First-principles data

When NbRbCs₂Br₈ (space group P2/m) is calculated with r²SCAN + SOC, the valence spin splitting is 0.00 meV, the valence spin splitting coefficient α is 0.00 eV Å, the conduction spin splitting is 0.00 meV and the conduction spin splitting coefficient α is 0.00 eV Å.

When C₉H₁₁NO₃S (space group P-1) is calculated with r²SCAN + SOC, the valence spin splitting is 0.00 meV, the valence spin splitting coefficient α is 0.00 eV Å, the conduction spin splitting is 0.00 meV and the conduction spin splitting coefficient α is 0.00 eV Å.